First-principles data

## Ba2SbPO6 (Fm-3m)
PBE results
electron effective mass m*: 0.38 mₑ

## ordered WS0.75Se1.25 (P3m1), biaxially strained by -1% in the (0001) plane
optB88-vdW results
calculated minimum direct energy gap: 1.334 eV